Calculated properties

CsRbI2 in P4/mmm
functional: PET-MAD-S 1.6+D3(BJ) (machine-learned potential)
bulk modulus: 14 GPa

rhombohedral Ta₂AlC in R3m, No. 160, on the lattice of V2AlC
functional: PBEsol
phonon-limited resistivity at 300 K: 7.2 μΩ cm
experiment: unstrained Ta2AlC (P63/mmc): resistivity 23 μΩ cm (273 K)